Simulation summary

PBEsol ΔSCF on r²SCAN+rVV10 geometries predicts that a surface Ru atom (bonded to H, O and 9 Ru; 1.1 Å below the adsorbate-free surface's top heavy atom; one of 6 alike) beside reacted trisilylamine (split into H4NSi3 (on O and Ru) and 5 × H (on Ru)) on Ru(0001), with a quarter layer of O in hcp hollows (2×2) (coverage 0.99 per nm²) (remark: its lab check passed, but had no case like this; other products may be lower) has a BE(Ru 3d5/2) relative to the Fermi edge with single-line experimental calibration of 280.04 eV and a ΔBE(Ru 3d5/2) vs. the substrate peak of 0.05 eV.